Simulation summary

CuScHfS4 (Imma) by r2SCAN with spin–orbit coupling (remark: The undoped crystal's own electrons and holes change the coefficient by 10 μV/K or more up to 10¹⁸ per cm³ at 300 K, up to 10¹⁹ at 600 K and up to 10²⁰ at 900 K, and the second set's often at heavier doping and lower temperature too. Those values, of which some even have their sign reversed, hang on the gap, and on giving electrons and holes the same relaxation time. r2SCAN usually makes a gap too narrow. HSE06 gives these bands a gap of 0.89 eV) -> intrinsic S at T = 300 K (DOS scattering model) -314 uV/K, intrinsic S at T = 600 K (DOS scattering model) -176 uV/K, intrinsic S at T = 900 K (DOS scattering model) -129 uV/K
tetragonal As2O5, at 600 kelvin by DFT (r2SCAN) -> median group velocity v_g of the heat carriers in the most thermally resistive direction 2.1 km s⁻¹, median relaxation time τ of the heat carriers in the most thermally resistive direction 2.1 ps